Calculated properties

| compound | symmetry | method | result |
|---|---|---|---|
| BiO₂Rb | C2/c | r2SCAN meta-GGA | ε_inf 3.70; wavenumber of the lowest optical phonon at the Γ point 59 cm^-1; highest Γ-point phonon frequency including LO–TO splitting 592 cm^-1; lowest polar phonon frequency 87 cm^-1; birefringence Δn at zero frequency 2.31 |
| Ga₅O₁₂Sc₃ | Ia3̄d | HSE06+D3 | ε_inf 3.90; wavenumber of the lowest optical phonon at the Γ point 90 cm^-1; highest Γ-point phonon frequency including LO–TO splitting 822 cm^-1 |
| Bi₂S₂Te | R3m | r2SCAN meta-GGA | ε_inf 14.99 |
| IKO₆Ti | P312 | HSE06 hybrid DFT | ε_inf 3.13; wavenumber of the lowest optical phonon at the Γ point 102 cm^-1; highest Γ-point phonon frequency including LO–TO splitting 776 cm^-1 |